Computed values

GGA-PBEsol gives a (001) film of Fe4Co3 (~10 Å slab cut parallel to the {100} planes of the cubic parent structure) a net magnetization of 2.39 μB per atom.
r²SCAN gives Hg4Sr3ZnO8 in R-3m, rhombohedral a computed E_gap of 2.32 eV.
r²SCAN predicts that VHg2Ga in P4/mmm, tetragonal has an a-axis length of 4.083 Å, a lattice parameter c of 4.243 Å, a D_calc of 12.25 g/cc, an average nearest-neighbour interatomic distance of 2.887 Å and a mean separation ⟨d⟩ between mercury and its 12 closest neighbors of 2.925 Å.
r²SCAN gives Hg substituting for Zn in ScPt6Zn in P4/mmm (1 in 4) a D(E) averaged from about 0.4 eV below to about 0.4 eV above E_F of 0.681 states/eV per atom.
rev-vdW-DF2 predicts that a sheet of Pt3SSe2Te3 in Cm, monoclinic (1L nanosheet) (remark: doubtful: it includes the strain energy of another functional's geometry) has a ΔH_f of -0.17 eV atom⁻¹.
HSE predicts that a phosphorus atom occupying an arsenic lattice site (P_As) (next to 4 Ga) in In2Ga2BAs5 in I-4m2, tetragonal (1 in every 25 substituted) (remark: doubtful: it includes the strain energy of another functional's geometry) has a substitution energy E_sub of -0.06 eV.
GGA-PBEsol predicts that the Ag5F6(010) surface in C2/m, monoclinic (slab thickness = 9.7 Å) has an average nearest-neighbour interatomic distance of 2.182 Å, a slab thickness between the outermost nuclei of 8.162 Å and a shortest interatomic distance d_min of 2.060 Å.
PBEsol+DMFT predicts that the La2MnNiO6(010) surface in P21/c, monoclinic (slab thickness = 5.4 Å) has a maximum PM-phase persistent d-shell moment of 2.903 μB and a max. instantaneous d moment of 3.110 μB.
HSE predicts that the lead monoselenide(11-20) surface in P63/mmc, hexagonal (slab thickness = 4.2 Å) has a computed minimum vertical band gap of 2.146 eV. Experimentally, bulk PbSe (rocksalt, Fm-3m) has a smallest direct gap of 0.29 eV (300 K, direct).
GGA-PBEsol predicts that a zinc atom occupying a palladium lattice site (Zn_Pd) in La5PdCu2 in Fmmm, orthorhombic (1 in every 4 substituted) has an a-axis length of 10.33 Å, a b lattice parameter of 10.30 Å, a lattice parameter c of 15.71 Å, a mean distance between the dopant and its 8 nearest neighbours of 3.176 Å and a per-atom volume change ΔV/V_0 of 0.554 %.
PET-OMat-S (machine-learned potential) predicts that a neutral S-on-Pd antisite in LaPd3S4 in Pm-3n (32-atom cell, from the pure elements) has an energy of formation of 1.76 eV.
BEEF-vdW gives the (100) surface of AcZn2VN4 in I-42m (10.7 Å film) an electron affinity of 4.44 eV.